Simulation summary

TaVRh (Amm2) by r2SCAN → states at Fermi level with spin-orbit coupling 0.95 per eV per atom, cohesive energy with spin-orbit coupling 6.18 eV/atom
TiNi4Pt (F-43m) by r2SCAN → elastic constant (C11) 359 GPa, elastic constant (C12) 160 GPa, elastic constant (C44) 116 GPa
ZrCuSn (P63/mmc) by r2SCAN → mean interband ε2 from 800 to 2500 nm 27
LuNiGe2 (Cmcm) by r2SCAN → energy of formation -0.63 eV/atom